Calculated properties

Cl added to a Si dangling bond backed by two C and one N, near the interface between nitrided SiO2 and the (11-20) face of 4H-SiC, 0.7 Å into the 4H-SiC from interface 2 / r²SCAN (remark: one site in one model; shallow levels aren't counted; a lower structure may be missing) / stable charge state across the 4H-SiC band gap: 0.00 e